DFT results

With MACE-MPA-0 (machine-learned potential), we obtain for a neutral In monovacancy (V_{In}) (site 2 of 3) in In5AlSb6 in Pmm2 (24-atom cell, from the pure elements) an E_form of 1.4 eV.

With BLYP, we obtain for a neutral N vacancy (site 3 of 4) in alpha-Si3N4 in P31c (28-atom cell, N-rich) (remark: doubtful: it includes the strain energy of another functional's geometry) an E_form of 4.9 eV.

Calculations on a neutral Cd monovacancy (V_{Cd}) (next to 2 Cl and 4 I) in Cd2I3Cl in R-3m (24-atom cell, from the pure elements) with MACE-MPA-0+D3(BJ) (machine-learned potential) yield an E_form of 3.0 eV.

Calculations on a neutral Ni monovacancy (V_{Ni}) in Fe3CoPtNi in P3m1 (36-atom cell, from the pure elements) with DFT (LDA) yield an E_form of 1.4 eV.

Calculations on a neutral Au monovacancy (V_{Au}) in SrAu2O4 in I41/a (28-atom cell, from the pure elements) with DFT-r2SCAN yield an E_form of 4.6 eV.

Calculations on a neutral Ir monovacancy (V_{Ir}) in IrPdGe in P4/nmm (24-atom cell, from the pure elements) with DFT-PBEsol (remark: doubtful: the cell's symmetry or starting geometry may have kept it from a lower structure) yield an E_form of 0.5 eV.

Calculations on a neutral Sc monovacancy (V_{Sc}) in YSc2In2N5 in R-3m (30-atom cell, from the pure elements) with PET-OMat-S+D3(BJ) (machine-learned potential) yield an E_form of 9.3 eV.

Calculations on a neutral O interstitial (O_{i}) in rock-salt SnSe (32-atom cell, Sn-rich) with DFT-PBE (remark: doubtful) yield an E_form of -0.6 eV.

With PET-OMat-S (machine-learned potential), we obtain for a neutral Al monovacancy (V_{Al}) in B2 AlRh in Pm-3m (32-atom cell, Rh-rich) an E_form of 0.1 eV.

Calculations on a neutral Ir monovacancy (V_{Ir}) in A15 Nb3Ir (32-atom cell, Nb-rich) with DFT-r2SCAN yield an E_form of 3.6 eV.

Calculations on a neutral Ge monovacancy (V_{Ge}) in Pt4GeSi in Cmmm (24-atom cell, from the pure elements) with DFT-PBE yield an E_form of 2.0 eV.

Calculations on a neutral C monovacancy (v_{C}) (next to 6 V) in TiVRuC in P-3m1 (32-atom cell, from the pure elements) with DFT (LDA) (remark: doubtful: it includes the strain energy of another functional's geometry) yield an E_form of 2.2 eV.

With MACE-MPA-0+D3(BJ) (machine-learned potential), we obtain for a neutral In vacancy (next to 4 P) in In5P4Sb in I-4 (30-atom cell, from the pure elements) an E_form of 2.7 eV.

Calculations on a neutral Ca monovacancy (V_{Ca}) in 3R-CaSi2 (48-atom cell, Si-rich) with DFT-PBEsol yield an E_form of 1.4 eV.

With DFT-r2SCAN, we obtain for a neutral C interstitial (C_{i}) in Ta2WMoP4 in Amm2 (24-atom cell, from the pure elements) an E_form of 3.6 eV.

With MACE-MPA-0 (machine-learned potential), we obtain for a neutral Cd monovacancy (V_{Cd}) in Au3Cd in Pm-3m (32-atom cell, Cd-rich) an E_form of 0.9 eV.